First-principles data

Q: What does r²SCAN give for Zr2N in I41/amd?
A: The DOS within ~0.2 eV of EF is 0.401 states/eV per atom.

Q: What does HSE give for Cd2Ge2AsP3 in #5?
A: The atomic volume is 23 Å^3/atom.